Computed values

Within r²SCAN, LuCoGe [Pnma, #62] is found to have a normalized volume derivative of the magnetic moment, (V/M)(dM/dV) of 2.99 and a bulk modulus −V(∂P/∂V) of 107 GPa.
Within r²SCAN, BaRu3O12 [R3c, #161] is found to have a normalized volume derivative of the magnetic moment, (V/M)(dM/dV) of 0.05 and a bulk modulus −V(∂P/∂V) of 10.9 GPa.